Simulation summary

DFT (r2SCAN) run on AlCe₅ (P6/mmm) finished: permittivity at 633 nm (ε1) = -6.9, permittivity at 633 nm (ε2) = 32
DFT (r2SCAN) run on Sn₂NiTe₂F₂ (P4̄m2) finished: formation energy = -0.97 eV per atom
DFT (r2SCAN) run on K₃GeF₇ (P4/mbm) finished: formation energy = -2.98 eV per atom
DFT (r2SCAN) run on RuCr₄ (I4/m) finished: electrons per atom (filled shells, Cr 3d) = 5.0, band centre from the Fermi level (filled shells, Cr 3d) = -2.65 eV, electrons per atom (filled shells, Ru 4d) = 7.3, band centre from the Fermi level (filled shells, Ru 4d) = -3.21 eV
r²SCAN+U run on K2TlUCl6 (C2/m) finished: electron density of states mass = 1.8 m_e, effective density of conduction states at 300 K = 5.8e+19 per cm³, distance to the next conduction band of its spin = 0.07 eV, distance to the conduction bottom of the other spin = 0.20 eV, hole mass = 40 m_e, hole density of states mass = 9.7 m_e
DFT (r2SCAN) run on ZnCaSrSi₃ (Fmmm) finished: bulk modulus = 64 GPa
DFT (r2SCAN) run on AuPt₃Ba₆ (P2₁/m) finished: volume = 37.6 Å³ per atom
r²SCAN+rVV10 run on PuPdRbS₃ (P2₁/m) finished: volume = 26.2 Å³ per atom
r²SCAN + spin-orbit coupling run on Co₂Nb₃Si (Fd3̄m) finished: orbital moments (spins along a, Co) = 0.049 μB
r²SCAN+rVV10 run on Bi₄Zr (I4̄2m) finished: plasma frequency = 3.79 eV, rms Fermi velocity = 5.59 ×10⁵ m/s, resistivity times mean free path = 20.4 ×10⁻¹⁶ Ω m², lowest plasma frequency = 3.51 eV, highest plasma frequency = 4.29 eV, resistivity times mean free path along best axis = 17.8 ×10⁻¹⁶ Ω m²
DFT (r2SCAN) run on AlBiSbO₆ (P3̄1c) finished: bulk modulus = 163 GPa
r²SCAN + spin-orbit coupling run on TaMn4Ni15 (P4/mmm) finished: spin magnetisation = 1.12 T